Computed values

Within r2SCAN meta-GGA, Cr6B [Cmcm, orthorhombic] is found to have an E_f of 0.00 eV per atom.
Within r2SCAN meta-GGA, Nb3In [P4/mmm] is found to have an E_f of -0.09 eV per atom.
MgNi2Bi [Fm-3m, cubic] was studied in r2SCAN+rVV10, where its E_f equals 0.04 eV per atom.
Within r2SCAN meta-GGA, Y2PtO5 [P21/c] (no spin) is found to have an E_f of -2.68 eV per atom.
Cu5ScO4 [Pc, monoclinic] was studied in r2SCAN meta-GGA, where its E_f equals -1.29 eV per atom.
ZnRh2O5 [Pmn21, orthorhombic] was studied in r2SCAN meta-GGA, where its E_f equals -1.08 eV per atom.
Within r2SCAN+rVV10, YBiHfO5 [P21, monoclinic] (nonmagnetic calculation) is found to have an E_f of -3.08 eV per atom.
Within r2SCAN+rVV10, RuTa2O7 [Cm] is found to have an E_f of -2.43 eV per atom.
Al6B [P-3m1, trigonal] was studied in r2SCAN meta-GGA, where its E_f equals 0.21 eV per atom.
Nb2MoTe4 [P21/m, monoclinic] was studied in r2SCAN+rVV10, where its E_f equals -0.30 eV per atom.
Within r2SCAN+rVV10, Zr2PtSb4 [P21/m] is found to have an E_f of -0.66 eV per atom.
NaMn6O8(PO4) [I41/acd] was studied in HSE06 hybrid DFT, where its E_f equals -2.00 eV per atom.
Within DFT (PBEsol), Co2Pd3CuZn6 [P-3m1] is found to have an E_f of -0.26 eV per atom.
RuWO4 [I41md, tetragonal] was studied in r2SCAN+U, where its E_f equals -1.71 eV per atom.
SrLaCrTcO6 [P21, monoclinic] was studied in HSE06 hybrid DFT, where its E_f equals -2.65 eV per atom.
Within r2SCAN meta-GGA, GaRhF6 [P21/c, monoclinic] is found to have an E_f of -2.35 eV per atom.